DFT-r2SCAN predicts that interstitial Sn in amorphous SiBCN containing 8% H (0 charge state, average over supercells) (remark: not checked against measurements; the glass is a bond-switching model; the guest binds to a flaw of the glass in some cells; the glass settles at the lowest site, which raises the barrier; a lower path may be missing) has an effective migration barrier over 10 Å, measured from the lowest site of 1.86 eV. DFT-r2SCAN predicts that a Ga atom (bonded to 4 O; 3.06 Å from the defect) at interstitial H (charge -1; as a hydroxyl; nearest metals In at 2.6 Å, In at 2.6 Å, In at 2.7 Å, Ga at 3.1 Å and In at 3.1 Å) in amorphous In-Ga-Zn oxide (In:Ga:Zn = 4:1:1) (remark: such values missed their lab check; a learned potential made the glass; metals trap two of the electrons, and in HSE06 such forms are almost never as stable as charge +1; includes a lasting rearrangement of the glass) has a ⁷¹Ga C_Q of 11.4 MHz and an asymmetry parameter η of the electric field gradient tensor of 0.40. r²SCAN with HSE06 band edges gives a substitutional Pt impurity at the Ba site in tetragonal BaTiO3 (remark: the perfect host is probably unstable at 0 K; a charge may not be stable; a further charge may be stable) a most positive thermodynamically stable charge state of 6 e. PBEsol ΔSCF on r²SCAN+rVV10 geometries predicts that a C atom (bonded to 3 H and N; one of 8 alike) of intact adsorbed Ti(NMe2)4 on dimerized Si(100) (2×1) with a monolayer of F, one on each dimer atom (coverage 0.85 × 10¹⁴ cm⁻²) (remark: not checked against measurements; partly dissociated, with a bond stretched by over 18%; at best metastable, as a reacted form is lower) has a C 1s BE shift, ref. C bonded to 3 H and N in gaseous Ti(NMe2)4, averaged over 8 such atoms of 0.93 eV. DFT-r2SCAN gives a substitutional Cl impurity at the Te site adjacent to a substitutional In impurity at the Cd site in zinc-blende CdTe in F-43m (in the q = 0 charge state) an average net Bader charge of 3 cadmium atoms at a distance of 3.1 Å from the defect centre of 0.69 e, an average net Bader charge of 3 tellurium atoms at a distance of 4.4 Å from the defect centre of -0.62 e, an average net Bader charge of 3 tellurium atoms at a distance of 4.6 Å from the defect centre of -0.60 e, an average net Bader charge of 3 tellurium atoms at a distance of 5.1 Å from the defect centre of -0.58 e and an average net Bader charge of 3 cadmium atoms at a distance of 5.8 Å from the defect centre of 0.60 e. r²SCAN with half a core hole gives an O atom (neighbours Ga at 1.87 Å (which has 4 O), Ga at 1.88 Å (4 O), Zn at 1.99 Å (4 O)) in amorphous gallium zinc oxide with an atomic Ga:Zn ratio of 1:1 (quenched sample no. 6, free of defects, convolved with a 1 eV broadening function, energies calibrated on the observed peak of ZnO) (remark: such values missed their lab check; a learned potential made the glass) an O K-edge onset energy (σ = 0.25 Mb) of 532.53 eV, a spectral centroid Ec of the oxygen K-edge absorption in the range 528 to 548 eV of 539.11 eV, an O K-edge XAS peak position (1st of 3 peaks) of 534.7 eV, a position of the 2nd of 3 oxygen K-edge absorption peaks of 537.6 eV and an energy of the 3rd of 3 peaks in the O K-edge XAS spectrum of 544.1 eV. PBEsol on r²SCAN+rVV10 geometries predicts that a slab model of the orthorhombic Pca21 Hf0.5Zr0.5O2 (001) surface (free-standing, 6 cation layers) (polarization parallel to c, Hf and Zr on alternate planes, 1×2 cell, 2 × (OH⁻ added at the polarization's positive face, H⁺ added at its negative face), 1 Be substituting Hf and 1 O vacancy per 53 Å² cell, dopants in the outermost cation layer at the polarization's positive face) (remark: the same calculation in r2SCAN+rVV10 missed its lab check; includes a lasting rearrangement of the host; the doped film is only metastable with the dopants in the middle; includes a rearrangement of a face with the dopants in the middle) has a Be segregation energy from the middle of the slab, negative values favourable of -1.063 eV per Be. DFT-r2SCAN gives an O atom (neighbours Ga at 1.83 Å (which has 5 O), Ga at 1.83 Å (4 O), Ga at 1.93 Å (4 O); 2.93 Å from the defect) at an O vacancy holding one H (charge 0; as H on metal; the missing O was bonded to 3 Ga; nearest metals Ga at 1.6 Å, Ga at 1.8 Å, Ga at 2.3 Å, Ga at 3.3 Å and Ga at 3.7 Å) in amorphous Ga2O3 (remark: not checked against measurements; a learned potential made the glass; this form is never the stable one in HSE06) a Fermi contact coupling A_iso of ¹⁷O of -102 MHz, a principal ¹⁷O HFCC (smallest in magnitude) of -93.0 MHz, a principal ¹⁷O HFCC (middle in magnitude) of -94.0 MHz and a ¹⁷O hyperfine coupling Azz (largest-magnitude principal value) of -118 MHz. ωB97M-V/C-PCM//B3LYP-D4 gives aqueous Ge–H oxidation of Ge, modeled by the cluster Ge(GeH3)2(OH)-H, with HO2⁻ as the oxidizing agent (concerted oxidation with 3 additional explicit waters, etchant concentration 1 mol L⁻¹) (remark: this method missed its lab check; the change with temperature is unreliable; probably too high, as this functional overestimates saddles with a long O-O bond; ωB97M-V's barriers for Ge and SiGe are far above those from measured etch rates) a log10(k_Eyring/s⁻¹) per bond at 80 °C with 1 mol/L etchant of -4.7. PBEsol ΔSCF on r²SCAN+rVV10 geometries predicts that a C atom (in C11H24HfN3, which has no bond to the surface; bonded to H, 2 C and Hf; one of 5 alike) of reacted HfCp(NMe2)3 (turned into C11H24HfN3 (with H from the slab, with no bond to the surface)) on TiN(111) with a mixed O/OH termination (O:OH = 2:1) filling all sites of the next N layer (coverage 0.62 × 10¹⁴ cm⁻²) (remark: its lab check passed, but had no case like this; an idealized termination; other products may be lower; the hole is probably overscreened in this small cell; a charge-transfer final state, so the main line may lie higher) has a C 1s core-level binding energy relative to EF (calibrated against one experimental peak) of 285.86 eV. DFT-PBEsol gives the band of the antisymmetric deformation of GeH3 bonded to Ge (2 modes per cell) at the reacting site after the step GeH4(g) → GeH3* + H* (at the two atoms of one dimer (bare Ge and bare Ge)) on clean Ge(001)-(2×1) surface (cell area 2.6 nm²) (remark: not checked against measurements; the product may have lower forms) a per-cell infrared absorption intensity for light polarized normal to the surface of 2.0 km/mol. DFT-HSE06 predicts that the B interstitial in GaAlSb2 in P-4m2 (ordered phase of the alloy) (remark: the guest may have taken a host atom's site) has a dNN(B–Sb) at q = +1 of 2.35 Å. LAK on r²SCAN geometries gives an O atom (bonded to 3 In and 1 Zn; 2.93 Å from the defect) at an O vacancy (charge +2; the missing O was bonded to 3 In; nearest metals In at 2.1 Å, In at 2.3 Å, In at 2.4 Å, In at 3.0 Å and In at 3.2 Å) in amorphous In-Ga-Zn oxide (In:Ga:Zn = 5:1:6) (remark: such values missed their lab check; a learned potential made the glass) a ¹⁷O quadrupole coupling C_Q (eQV_zz/h) of -1.99 MHz. HSE06 (partly with r²SCAN force constants) + T-matrix predicts that a substitutional Sn impurity at the C site in 3C-SiC in F-43m (q = +2, spin state 2S = 2) (remark: not checked against measurements; the defect's scattering is probably a little low; a charged defect's resonance can depend on the cell's size; leaves out scattering by the defect's spin or reorientation; rough, as its electronic state depends on the k-points) has a lowest resonance frequency of phonon scattering from scattering phase shifts, sharp and broad resonances alike of 3.2 THz. rev-vdW-DF2//r²SCAN+rVV10 predicts that the ligand transfer Cl* + Zn(C2H5)2 → C2H5* + ZnCl(C2H5), which hands C2H5 to a top Mg atom (originally bonded to 5 Cl) on MgCl2(10-14) (1.56 nm² surface cell) (remark: not checked against measurements; the product has a lower form) has a ΔEr from isolated reactants to desorbed products of 1.42 eV and a desorption energy of the volatile product of 0.76 eV. LC-ωPBE-D3(BJ)/SMD//B3LYP-D4 predicts that the aqueous cleavage of the Ti-O bond of Ti(OH)F2-OTi(OH)3 (a cluster model of TiO2) by H3PO4 (3 further explicit waters, etchant at 1 mol/L, a path on which the metal first binds the new group) (remark: this method missed its lab check; the metal has fewer neighbors than in many solids, so may react far more easily than its film; the metal may hold too few waters; ωB97M-V's barriers on metals are below measured ones; forms with a further bridge, which can be much lower, were left out) has a ΔG‡ at 25 °C (maximum rise in G from the reactants or any prior minimum) of 56.1 kJ mol⁻¹ and a log10(k_Eyring/s⁻¹) per bond at 25 °C with 1 mol/L etchant of 3.0. DFT-r2SCAN gives the C_i–P_Ru defect pair in Ru in P63/mmc (supercell size: 96 sites) a d(C–P) in the lowest-energy structure found of 1.74 Å. PBEsol on HSE06 geometries predicts that Ge on Al's site next to Ti on Al's site in wurtzite AlN in P63mc (charge -1, spin 1/2, about Cs symmetry, nucleus: Ti with 4 N at 1.88 to 2.20 Å and 1 Ge at 2.62 Å, part of the defect and with the most spin) has a net spin within the atom's Voronoi cell of 0.726 electrons. DFT-r2SCAN gives Gd on Sc's site in cubic Sc2O3 in Ia-3 (on the 24d site with 6 O neighbours at a mean 2.12 Å) a Q_Bader(Gd), q = 0 of 2.14 e. r²SCAN+rVV10 predicts that layered hexagonal Al0.67Sc0.33N co-doped with 8.33 cat% Ca and 8.33 cat% Ti, held flat (fully relaxed Al24Sc16Ti4Ca4N48 supercell, one special quasi-random structure) has an ECN of Al of 4.4, a mean interatomic distance from Al to its bonded neighbors of 1.983 Å, an ECN of Sc of 4.8, a mean interatomic distance from Sc to its bonded neighbors of 2.125 Å, an ECN of Ti of 4.7 and a mean interatomic distance from Ti to its bonded neighbors of 2.012 Å. RPBE//rev-vdW-DF2 gives SiH2CH3 adsorbed on Si-terminated NbSi2(10-12) precovered with 16.3 F per nm² (1.53 nm² cell) (remark: the same calculation in rev-vdW-DF2 missed its lab check on clean surfaces; the surface itself rearranges; the layer rearranges into a higher form than its reference, and a lower one may exist; the layer has a lower arrangement that the search missed; may include a further rebuilding of the surface) a formation energy (gas-phase references: CH4, SiH4, H2) of 1.68 eV and an E_ads − E_ads(clean surface), positive if weaker of 1.76 eV. B3LYP-D4/C-PCM predicts that the first transition state in the aqueous cleavage of the Si-Ge bond of Si(GeH3)(OH)2-GeH3 (a cluster model of SiGe) by HF (2 further explicit waters, etchant at 1 mol/L, associative path; at this point: Si-F forms and 2 H transfers) has a silicon–germanium separation along the bond to the leaving group of 2.398 Å, a magnitude of the imaginary wavenumber of 463 cm^-1, an interatomic distance r(Si-F) for the developing bond of 1.890 Å and an attack angle relative to the bond to the leaving group of 84 deg. PBEsol on HSE06 geometries gives a substitutional W impurity at the Ga site in wurtzite GaN in P63mc (charge +1, spin 1, about C3v symmetry, nucleus: Ga with 4 N at 1.93 to 1.98 Å, 3.24 Å from the atom with the most spin, mean of 6 alike) a ⁶⁹Ga quadrupolar coupling constant CQ of 13.6 MHz and a net spin within the atom's Voronoi cell of 0.017 electrons. HSE06 on r²SCAN geometries predicts that an O atom (bonded to 4 In; 3.77 Å from the defect) at interstitial H (charge +1; as a hydroxyl; nearest metals In at 2.4 Å, In at 2.4 Å, In at 2.5 Å, In at 2.7 Å and In at 3.5 Å) in amorphous In2O3 (a-In2O3) (remark: such values missed their lab check; a learned potential made the glass; the structure isn't a minimum in HSE06) has a ¹⁷O quadrupole coupling C_Q (eQV_zz/h) of -1.24 MHz.